Simulation summary

Compound, Space group, Method, Result
K2SrPbGe2O7, P3, WC, calculated smallest direct gap 3.339 eV
AlTaSe4, P2/m, r²SCAN+D3(BJ), density of states within about 0.2 eV of the Fermi level 0.136 states/eV per atom